DFT results

crystal; space group; functional; (∂P/∂T)_V at 300 K (r2SCAN+U) [MPa/K]
MnB₂O₄; I-4; r²SCAN+U; 2.48
MnSO₄; Cmcm; r²SCAN+U; 2.07